Simulation summary

Calculations on trigonal SnSi5 (P3m1, No. 156) (+1% biaxial strain in the (0001) plane) with PBE (remark: without LO-TO splitting) yield a maximum zone-center phonon frequency (no LO-TO splitting) of 474 cm-1.